Computed values

PET-OMat-S (machine-learned potential) predicts that Al3Co [Pm-3m] has an atomic volume of 14 Å³/atom.
SevenNet-l3i5 (machine-learned potential) gives a neutral N interstitial in Ti2N2O [Cmc21] (30-atom cell, from the pure elements) a formation energy E<sub>f</sub> of 2.0 eV.
PW91 predicts that galaxite (manganese aluminate) has a largest on-site spin moment of 4.493 μ_B. As measured, it has an ordered moment of 3.58 μB (spinel, for Mn, 4.2 K, tetrahedral site, inversion 0.042, not corrected for inversion, neutron diffraction).
LDA predicts that the (10-10) surface of AuS [P63mc] (6.6 Å film) has a calculated band gap of 0.0 eV.
r2SCAN+rVV10 gives the (010) surface of Fe3CoPdNi [Amm2] (7.1 Å film) a mean density of states in a window of roughly ±0.2 eV centred on E<sub>F</sub> of 0.828 states/eV per atom, a DOS spin polarization near E<sub>F</sub> of -65.72 % and a largest on-site spin moment of 3.139 μ_B.
rev-vdW-DF2 gives trigonal MoSe<sub>2</sub>Te<sub>2</sub>Zr [#156] an a-axis lattice constant of 3.571 Å and a length of lattice vector c of 13.57 Å.
r2SCAN predicts that As<sub>Si</sub> (next to 3 Ge, 5 Mo and 2 Si) in orthorhombic GeMo<sub>3</sub>Si<sub>5</sub> [#42] (on 1 of 15 sublattice sites) has a mean density of states in a window of roughly ±0.4 eV centred on E<sub>F</sub> of 0.153 states/eV per atom.
r2SCAN gives the rhombohedral GaN<sub>2</sub>Sc (10-10) surface [#166] (t<sub>film</sub> = 3.6 Å) an E<sub>surf</sub> of 1.9 J m⁻².
r2SCAN predicts that the (11-20) surface of Zr2AlC MAX phase [P63/mmc] (8.2 Å film) has a mean density of states in a window of roughly ±0.2 eV centred on E<sub>F</sub> of 0.662 states/eV per atom.
PBE gives neutral V<sub>W</sub> in hexagonal MoSe<sub>4</sub>W [#187] (24-atom simulation cell, with respect to the elemental phases) (remark: doubtful: it includes the strain energy of another functional's geometry) a formation energy E<sub>f</sub> of 4.5 eV.
MACE-MPA-0 (machine-learned potential) predicts that Al<sub>Zn</sub> in tetragonal zinc gallium selenide [#82] (biaxial ε<sub>∥</sub> = +3% on (001), doping level 1/5) has an energy of substitution of -0.3 eV.
PBE gives the rhombohedral Cd<sub>4</sub>SeTe<sub>3</sub> (11-20) surface [#160] (t<sub>film</sub> = 4.6 Å) an E<sub>surf</sub> of 0.2 J m⁻².
PBE predicts that Mn<sub>Al</sub> (site 2 of 2) in trigonal AlGaN<sub>2</sub> [#156] (25% Mn doping, +2% biaxial strain in the (0001) plane) (remark: doubtful: the moment doesn't fit the electron count, so bands are partly filled on this k-mesh) has a total magnetic moment per cell of 3.812 μ_B and a largest on-site spin moment of 3.042 μ_B.
PBEsol predicts that orthorhombic Al<sub>4</sub>As<sub>4</sub>BSb [#44] has a D<sub>calc</sub> of 4.091 g/cm^3, an avg. NN distance r<sub>NN</sub> of 2.333 Å, an a-axis lattice constant of 3.940 Å, a unit cell dimension b of 19.71 Å, a length of lattice vector c of 5.647 Å and an avg. NN distance (Sb) of 2.346 Å.
revPBE+D3(BJ) predicts that the orthorhombic Bi<sub>2</sub>Ca (001) surface [#63] (t<sub>film</sub> = 6.8 Å) has an electron work function of 3.8 eV.
MACE-MPA-0 (machine-learned potential) gives rhombohedral HfSi<sub>2</sub>Ta [#166] a single-crystal elastic constant C44 of 115.8 GPa.
PBE gives neutral H<sub>i</sub> in trigonal C<sub>6</sub>Si<sub>5</sub>Sn [#156] (36-atom simulation cell) a max. displacement of host atoms of 0.158 Å.
PET-MAD-S 1.6 (machine-learned potential) gives L1₂-ordered AgPd<sub>3</sub> an enthalpy of formation of 0.0 eV per atom.
r2SCAN predicts that N<sub>S</sub> in stannite copper cadmium tin sulfide [#121] (on 1 of 16 sublattice sites) has an energy of substitution of 2.6 eV.
HSE06@PBE gives the wurtzite-derived zinc silicon nitride (100) surface (t<sub>film</sub> = 13.2 Å) a CBM depth below vacuum of 3.1 eV.
PBEsol predicts that Bi<sub>Mo</sub> (next to 6 S) in trigonal molybdenum sulfide selenide [#164] (on 1 of 12 sublattice sites) (remark: doubtful) has a total magnetic moment per cell of 0.084 μ_B and a largest on-site spin moment of 0.021 μ_B.
revPBE predicts that the cubic cobalt antimony sulfide (001) surface [#198] (t<sub>film</sub> = 5.8 Å) (remark: doubtful: the gap is so narrow that the bands may be crossed or inverted) has a calculated E<sub>g</sub>^dir of 0.152 eV. As measured, bulk CoSbS (pararammelsbergite type, Pbca) has a band gap of 0.5 eV (thermal gap, from data above 600 K, resistivity vs temperature).
PBE+D3 predicts that neutral V<sub>Se</sub> in trigonal selenium [#152] (27-atom simulation cell) (remark: doubtful: the moment doesn't fit the electron count, so bands are partly filled on this k-mesh) has a total magnetic moment per cell of 0.564 μ_B and a largest on-site spin moment of 0.149 μ_B.
r2SCAN predicts that a 2D sheet of monoclinic lead selenite [#11] (1 monolayer) has an IP of 6.2 eV.
PBE predicts that tetragonal O<sub>4</sub>TiV [#119] has an a-axis lattice constant of 3.771 Å, a length of lattice vector c of 9.576 Å, a D<sub>calc</sub> of 3.970 g/cm^3, an avg. NN distance r<sub>NN</sub> of 1.929 Å and a minimum distance between any two atoms of 1.922 Å.
PBEsol gives the (101) surface of LaRu2P2 [I4/mmm] (7.5 Å film) an E<sub>surf</sub> of 1.8 J m⁻².
r2SCAN gives Cd<sub>Na</sub> in rhombohedral sodium lutetium sulfide [#166] (on 1 of 7 sublattice sites) an a-axis lattice constant of 3.870 Å, a doped-site bond distance d<sub>avg</sub>, averaged over the 6 nearest neighbours of 2.848 Å and a relative change in volume per atom of -0.314 %.
AM05 gives a (10-10)-oriented slab of ruthenium (thickness ≈ 12 Å, Fe substituted for the outermost Ru) a calculated band gap of 0.0 eV.
PBEsol predicts that P substituting for Se (next to 4 Hg) in Hg3Zn3S4Se2 [P3m1] (1 in 6) has an energy of substitution of 0.9 eV.
PBE gives tetragonal GeSiW [#107] an enthalpy of formation of -0.1 eV per atom.
PBE predicts that cubic Al<sub>4</sub>MgO<sub>8</sub>Zn [#216] has an electron band mass of 0.35 m_e.
r2SCAN predicts that orthorhombic Bi<sub>2</sub>CaO<sub>6</sub> [#31] has a harmonic average of the effective mass of holes over crystal directions of 3.308 m_e.